r2SCAN run on a-Er2Ti2O7/4H-SiC stack (remark: a learned potential made the glass) finished: insulator density = 6.251 g/cm³, insulator's optical permittivity = 4.247
r2SCAN run on amorphous Ta0.6Ti0.4O2.3 on GaAs (remark: a learned potential made the glass; this method failed its lab check) finished: insulator density = 5.520 g/cm³, insulator's optical permittivity = 4.055
r2SCAN run on a-B0.7Y0.3O1.5/GaN stack (remark: a learned potential made the glass) finished: insulator density = 3.009 g/cm³, insulator's optical permittivity = 2.673
r2SCAN run on amorphous Si0.7Ta0.3O2.15 on GaN (remark: a learned potential made the glass) finished: insulator density = 3.648 g/cm³, insulator's optical permittivity = 2.543
r2SCAN run on a-Hf0.7Lu0.3O1.85/1L MoSe2 stack (remark: a learned potential made the glass; this method failed its lab check) finished: insulator density = 9.115 g/cm³, insulator's optical permittivity = 4.019
r2SCAN run on amorphous Be0.6Zr0.4O1.4 on 4H-SiC (remark: a learned potential made the glass) finished: insulator density = 4.107 g/cm³, insulator's optical permittivity = 3.700
r2SCAN run on a-Si0.8Al0.2N1.27/GaN stack (remark: a learned potential made the glass) finished: insulator density = 2.763 g/cm³, insulator's optical permittivity = 3.829
r2SCAN run on a-Si0.8In0.2O1.9/4H-SiC stack (remark: a learned potential made the glass) finished: insulator density = 2.867 g/cm³, insulator's optical permittivity = 2.352
r2SCAN run on a-La0.9Zr0.1O0.94N0.4/GaN stack (remark: a learned potential made the glass) finished: insulator density = 5.691 g/cm³, insulator's optical permittivity = 4.843
r2SCAN run on amorphous Zr0.6Lu0.4O1.54N0.17 on 4H-SiC (remark: a learned potential made the glass) finished: insulator density = 6.797 g/cm³, insulator's optical permittivity = 4.383
r2SCAN run on amorphous Ba0.5Zr0.5O1.29N0.14 on 4H-SiC (remark: a learned potential made the glass) finished: insulator density = 5.002 g/cm³, insulator's optical permittivity = 3.791
r2SCAN run on amorphous Ti0.6Pr0.4O1.8 on GaN (remark: a learned potential made the glass) finished: insulator density = 4.848 g/cm³, insulator's optical permittivity = 4.347
r2SCAN run on a-Ga0.9Sc0.1O0.91N0.39/4H-SiC stack (remark: a learned potential made the glass) finished: insulator density = 4.940 g/cm³, insulator's optical permittivity = 4.110
r2SCAN run on a-Ta0.6La0.4O1.8N0.2/Si stack (remark: a learned potential made the glass; this method failed its lab check) finished: insulator density = 7.011 g/cm³, insulator's optical permittivity = 4.185
r2SCAN run on a-BeO/InP stack (remark: a learned potential made the glass; this method failed its lab check) finished: insulator density = 2.383 g/cm³, insulator's optical permittivity = 2.650